First-principles data

dangling bond on a Si atom bound to one other Si and two O atoms in the vicinity of the SiO2 interface on (110) Si0.75Ge0.25 pseudomorphic to Si, 1.4 Å into the amorphous SiO2 from interface 1, total charge 0, reaction: Si• + H2S → Si-SH + H by RPBE + transition-state theory with a kT/h prefactor (remark: one path at one site in one model; the bonds that change differ from those named; the released atom ends up bonded, not free; may include a change elsewhere in the stack; not checked against measurements) -> zero-point-corrected log10 of the reverse reaction rate in s⁻¹ at 125 °C -3.8, zero-point-corrected log10 of the reverse reaction rate in s⁻¹ at 400 °C 3.2
O vacancy near the SiO2/Si(001) interface (model 3), 2.0 Å into the amorphous SiO2 from interface 1, total charge +1, reaction: among the atoms of Si-H-Si, a step that breaks Si-H and forms Si-Si and O-H by HSE06 + transition-state theory with a kT/h prefactor (remark: one path at one site in one model; a more direct path may be much lower; the products have a lower arrangement; not checked against measurements) -> zero-point-corrected log10 of the reverse reaction rate in s⁻¹ at 125 °C -7.5, zero-point-corrected log10 of the reverse reaction rate in s⁻¹ at 400 °C 1.1
SiO2 on fully strained Si0.5Ge0.5(001) (a∥ = a_Si), Si dangling bond (backed by two Si and one Ge, a centre of the Pb family) near the interface, 0.9 Å into the Si0.5Ge0.5 from interface 1, total charge 0, reaction: Si-H + HF → Si-F + H2 by r2SCAN + transition-state theory with a kT/h prefactor (remark: one path at one site in one model; the products have a lower arrangement; not checked against measurements) -> zero-point-corrected log10 of the reverse reaction rate in s⁻¹ at 125 °C -12.0, zero-point-corrected log10 of the reverse reaction rate in s⁻¹ at 400 °C -1.6
dangling bond on a silicon atom with two Si and one O nearest neighbors, in the vicinity of the HfO2/Si(001) interface, 0.4 Å into the Si from interface 1, the upper (001) face of Si against HfO2, total charge +1, reaction: Si-H → bare Si + H in a nearby bond by HISS + transition-state theory with a kT/h prefactor (remark: one path at one site in one model; the same calculation in HSE06 missed its lab check) -> zero-point-corrected log10 of the reverse reaction rate in s⁻¹ at 125 °C 0.5, zero-point-corrected log10 of the reverse reaction rate in s⁻¹ at 400 °C 5.8
arsenic dangling bond backed by two gallium atoms in the vicinity of the interface of Al2O3 with arsenic-terminated GaAs(001), 0.7 Å into the GaAs from interface 1, the upper As-terminated (001) face of GaAs against Al2O3, total charge +1, reaction: As-H + H in a bond of the channel → bare As + H2 by HISS + transition-state theory with a kT/h prefactor (remark: one path at one site in one model; the bonds that change differ from those named; more than one step, with one saddle converged; only one step of a longer route, starting from an intermediate; not checked against measurements) -> zero-point-corrected log10 of the reverse reaction rate in s⁻¹ at 125 °C -6.9, zero-point-corrected log10 of the reverse reaction rate in s⁻¹ at 400 °C 1.4